{"formula": "AuSbTe₂", "sg": "R3m", "case": "-3% equibiaxial strain in (112̄0)", "xc": "DFT (PBE)", "density of states within about 0.2 eV of the Fermi energy [states/eV per atom]": 0.576, "half-trace of the in-plane stress tensor (compression negative) [GPa]": -2.572}
{"formula": "HfMoSe₂Te₂", "case": "two-dimensional structure", "xc": "WC", "density of states within about 0.2 eV of the Fermi energy [states/eV per atom]": 0.581}
{"formula": "titanium platinum silicide (Ti₃PtSi₄)", "sg": "Pm", "case": "+1.5% (010) biaxial strain, out-of-plane dimension fixed", "xc": "DFT (PBE)", "density of states within about 0.2 eV of the Fermi energy [states/eV per atom]": 0.651, "E_strained − E_unstrained [meV per atom]": 5.816, "half-trace of the in-plane stress tensor (compression negative) [GPa]": 4.252}
{"formula": "intermetallic ZrCuPb₂", "sg": "P4/nmm", "xc": "DFT (PBEsol)", "density of states within about 0.2 eV of the Fermi energy [states/eV per atom]": 0.519, "G_VRH [GPa]": 31.42, "Young's modulus E in the Hill approximation [GPa]": 84.40, "elastic stiffness constant C11 [GPa]": 135.3, "elastic stiffness constant C12 [GPa]": 70.91, "elastic stiffness constant C13 [GPa]": 65.57}
{"formula": "intermetallic MgAuGa", "sg": "P6̄2m", "case": "-1% equibiaxial strain in (112̄0)", "xc": "DFT-LDA", "density of states within about 0.2 eV of the Fermi energy [states/eV per atom]": 0.283}
{"formula": "Ti2SiGe", "sg": "C2/m", "xc": "AM05", "density of states within about 0.2 eV of the Fermi energy [states/eV per atom]": 0.589, "Fermi-surface average of vF [10⁵ m/s]": 3.763}
{"formula": "fluorite-type TiH₂", "xc": "DFT (PBEsol)", "density of states within about 0.2 eV of the Fermi energy [states/eV per atom]": 0.580, "Fermi-surface average of vF [10⁵ m/s]": 1.907}
{"formula": "intermetallic V₃Mn₃Sn₂", "sg": "Pm", "xc": "DFT (PBE)", "remark": "doubtful", "density of states within about 0.2 eV of the Fermi energy [states/eV per atom]": 0.688, "near-EF spin polarization [%]": 10.38, "maximum spin magnetic moment on a single atom [μB]": 2.289}
{"formula": "L12 Fe₃Ga", "sg": "Pm3̄m", "case": "uniaxially strained by -2.4% along [001], zero transverse strain", "xc": "DFT (PBE)", "density of states within about 0.2 eV of the Fermi energy [states/eV per atom]": 0.482, "near-EF spin polarization [%]": -20.57, "maximum spin magnetic moment on a single atom [μB]": 2.386, "E_strained − E_unstrained [meV per atom]": 4.497, "axial stress under uniaxial loading (tensile positive) [GPa]": -4.844, "measured": "unstrained Fe3Ga (Fm-3m): ordered moment = 2.18 μB (for Fe, 298 K, site D)"}
{"formula": "NbWGeSi₃", "sg": "Amm2", "case": "+3.6% (100) biaxial strain, out-of-plane dimension fixed", "xc": "DFT (PBEsol)", "density of states within about 0.2 eV of the Fermi energy [states/eV per atom]": 0.291, "E_strained − E_unstrained [meV per atom]": 55.27, "half-trace of the in-plane stress tensor (compression negative) [GPa]": 15.68}
{"formula": "Ti2InC", "sg": "P63/mmc", "case": "+2.25% uniaxial strain along [11-20]", "xc": "DFT (PBEsol)", "density of states within about 0.2 eV of the Fermi energy [states/eV per atom]": 0.314, "E_strained − E_unstrained [meV per atom]": 6.057, "axial stress under uniaxial loading (tensile positive) [GPa]": 5.892}
{"formula": "NiAs-type MoN", "sg": "P6₃/mmc", "case": "at 5 GPa", "xc": "optB86b-vdW", "density of states within about 0.2 eV of the Fermi energy [states/eV per atom]": 0.471, "Fermi-surface average of vF [10⁵ m/s]": 6.909}
{"formula": "Si₇C", "sg": "Amm2", "case": "-3.6% equibiaxial strain in (001)", "xc": "r2SCAN meta-GGA", "density of states within about 0.2 eV of the Fermi energy [states/eV per atom]": 0.083, "E_strained − E_unstrained [meV per atom]": 31.14, "half-trace of the in-plane stress tensor (compression negative) [GPa]": -8.076}
{"formula": "TaCoGe₂Si₂", "sg": "R3m", "xc": "PW91", "density of states within about 0.2 eV of the Fermi energy [states/eV per atom]": 0.381}
{"formula": "intermetallic MnCoPtCu", "sg": "Pmmm", "xc": "revPBE", "density of states within about 0.2 eV of the Fermi energy [states/eV per atom]": 0.971, "near-EF spin polarization [%]": -5.58, "maximum spin magnetic moment on a single atom [μB]": 3.292}
{"formula": "orthorhombic PtSi", "sg": "Pnma", "xc": "RPBE", "density of states within about 0.2 eV of the Fermi energy [states/eV per atom]": 0.231}